Simulation summary

ZrWCO (R3m), Ti substituting for Zr, 1 in 7 by DFT (PBEsol) → substitution energy -0.16 eV
FeSi-type RuSi (P213), As substituting for Si, 1 in 16 by r2SCAN meta-GGA → substitution energy 1.42 eV
Zr2Ir (I4/mcm, tetragonal), Cu-for-Ir substitution (Cu_Ir), substitution level 1/8 by r2SCAN meta-GGA → substitution energy 2.02 eV
GaAl2P3 (P1, triclinic), Ge-for-Al substitution (Ge_Al) (site 2 of 4), substitution level 1/8 by PW91 (remark: doubtful: it includes the strain energy of another functional's geometry) → substitution energy 1.88 eV